- Sn₂Ag₂Sr₃P₄ (P-3m1), same cell size and shape as Sr₃Ag₂Zn₂P₄: GGA-PBEsol (remark: without LO-TO splitting) ω_max(Γ) 313 cm⁻¹
- GaRu₄Sr₂GeAs₂ (Amm2): PBEsol+DMFT largest lasting magnetic moment of any d shell in the paramagnetic regime 0.093 μB, instantaneous d-shell moment (maximum over sites) 1.444 μB, mass enhancement factor 1.125
- Zn₃Mg₃S₂Se₂Te₂ (P1): r2SCAN+D4 average volume per atom 25 Å³/atom
- Zr₆Mo₂TiN₃ (C2/m): GGA-PBEsol average DOS within approximately ±0.4 eV of the Fermi level 0.690 states/eV per atom, shear modulus (VRH average) 63.02 GPa, E_Hill 167.2 GPa, highest zone-center phonon frequency of the computed cell 751.5 cm⁻¹, ΔE_mix vs. Immm MoZr₂N and Immm TiZr₂N -19.98 meV/atom, Poisson's ratio from the Hill-averaged bulk and shear moduli 0.327
- Cu₄RhNb (F-43m): GGA-PBEsol average volume per atom 12 Å³/atom
- PbSb₂SnO₆ (R3): GGA-PBEsol calculated VBM–CBM gap 1.8 eV
- Hg6Se5Te (P3m1): GGA-PBEsol lowest zone-centre optic mode frequency (negative when imaginary) 15.00 cm⁻¹
- Pb2C (I-4m2): optB86b-vdW (remark: doubtful) average DOS within approximately ±0.2 eV of the Fermi level 0.478 states/eV per atom